Calculated properties

| formula | system | method | remark | mean static permittivity (at fixed strain) | static permittivity normal to the film (at fixed strain, with its fourfold axis in the film's plane) | lowest principal static permittivity (at fixed strain) | middle principal static permittivity (at fixed strain) | highest principal static permittivity (at fixed strain) |
|---|---|---|---|---|---|---|---|---|
| HfO2 in the tetragonal P42/nmc structure with Ba replacing 3.12% of the cations, charge-balanced by vacancies on 1.56% of the O sites | epitaxially strained to the (001) plane of the polar phase at -1% biaxial strain, in its own lowest-energy orientation, single Hf31BaO63 SQS | GGA-PBEsol | the same calculation in r2SCAN+rVV10 missed its lab check; the tetragonal cell is distorted, and is tetragonal only on average | 34.1 | 33.5 | 26.6 | 30.9 | 44.9 |